{"compound": "intermetallic FePt5Ni6", "space_group": "Immm", "method": "r²SCAN+rVV10", "remark": "doubtful: it includes the strain energy of another functional's geometry", "E_f [eV per atom]": -0.1}